DFT results

ZrSnS2Se2 (space group P3m1), In on the Sn site, substitution level 1/4; HSE06 (remark: doubtful); theoretical largest E_g near the Fermi energy: 1.083 eV; total magnetization of the cell: 0.000 Bohr magnetons; maximum spin magnetic moment on a single atom: 0.000 Bohr magnetons